DFT results

Crystal; Case; Method; Work function Φ at 9.8 nm⁻² [eV]; Average Bader charge per adsorbate at a coverage of 9.8 nm⁻² [e]; Work function Φ at 11.8 nm⁻² [eV]; Average Bader charge per adsorbate at a coverage of 11.8 nm⁻² [e]; Work function Φ at 12.8 nm⁻² [eV]; Average Bader charge per adsorbate at a coverage of 12.8 nm⁻² [e]
NH₂ overlayer on Ru(0001); in-plane cell area 1.02 nm²; rev-vdW-DF2; 2.63; -0.40; 3.40; -0.37; 2.98; -0.37